Calculated properties

InGaTe3 [Cc] | G0W0 from r²SCAN | calculated direct–fundamental quasiparticle gap difference (G₀W₀, electron–hole interaction neglected) 0.00 eV
Mg2InSbO6 [R3] | G0W0 from r²SCAN | calculated direct–fundamental quasiparticle gap difference (G₀W₀, electron–hole interaction neglected) 0.11 eV
Ba2CaP2 [P21/c] | G0W0 from r²SCAN | calculated direct–fundamental quasiparticle gap difference (G₀W₀, electron–hole interaction neglected) 0.00 eV